Relaxed structures from a DFT study of the aqueous cleavage of the Ge-Si bond of GeH3-SiH3 (a cluster model of SiGe) by HF with H3O⁺; 3 further explicit waters, its parts already together

They can include metastable forms and fragments. Learned potentials proposed many of the starting structures.

The reactants' complex (1 F, 1 Ge, 16 H, 4 O and 1 Si atoms, charge +1, singlet), relaxed in B3LYP-D4 in a continuum of water:
23
pbc="F F F"
Ge -2.592 1.331 -0.866
Si -1.934 -0.918 -0.381
F 2.42 -0.764 -1.638
O 0.72 1.708 1.017
O 2.097 -2.176 0.233
O 1.255 1.482 -1.363
O 0.944 -0.726 2.195
H -2.2 2.282 0.285
H -1.888 1.826 -2.148
H -4.116 1.439 -1.075
H -2.024 -1.186 1.078
H -2.817 -1.879 -1.093
H -0.536 -1.15 -0.818
H 1.696 0.584 -1.503
H 0.766 0.825 1.47
H 2.259 -1.412 -0.791
H -0.191 2.025 1.136
H 1.654 -1.671 0.97
H 1.493 -2.903 0.006
H 0.438 1.496 -1.894
H 0.984 1.576 -0.296
H 1.485 -0.702 3.002
H 0.086 -1.087 2.474

The products' complex (1 F, 1 Ge, 16 H, 4 O and 1 Si atoms, charge +1, singlet), relaxed in B3LYP-D4 in a continuum of water:
23
pbc="F F F"
Ge 2.866 2.019 0.374
Si -1.12 1.035 1.713
F 2.147 0.571 -0.489
O 1.047 -1.78 0.504
O -3.139 -1.684 -0.439
O 0.016 0.551 -2.284
O -0.724 -1.724 -1.355
H 4.05 2.386 -0.522
H 3.235 1.449 1.744
H 1.711 3.021 0.374
H 0.287 0.933 2.169
H -1.803 -0.267 1.911
H -1.818 2.079 2.504
H -1.154 1.401 0.278
H -0.052 -1.83 -0.587
H 1.668 -2.523 0.441
H 1.568 -0.985 0.267
H -3.165 -1.594 0.528
H -3.619 -2.507 -0.629
H 0.792 0.708 -1.708
H -0.612 1.255 -2.053
H -1.67 -1.709 -0.973
H -0.511 -0.807 -1.767

An intermediate (1 F, 1 Ge, 16 H, 4 O and 1 Si atoms, charge +1, singlet), relaxed in B3LYP-D4 in a continuum of water:
23
pbc="F F F"
Ge -0.674 -1.497 1.235
Si 1.735 -0.259 2.874
F 0.93 1.197 0.543
O 1.842 -0.144 -1.655
O -0.48 -0.725 -2.993
O -2.43 0.303 -1.41
O -1.199 2.11 0.044
H -0.204 -1.557 -0.209
H -0.897 -2.813 1.973
H -1.472 -0.29 1.702
H 2.903 0.077 2.046
H 0.873 0.846 3.31
H 2.023 -1.235 3.943
H 0.888 -1.17 1.915
H -1.698 1.451 -0.537
H 1.571 0.368 -0.862
H 2.432 0.447 -2.147
H 0.379 -0.539 -2.536
H -0.527 -1.691 -3.059
H -1.75 -0.096 -2.015
H -3.113 0.667 -1.994
H -0.025 1.625 0.314
H -1.109 2.922 -0.48
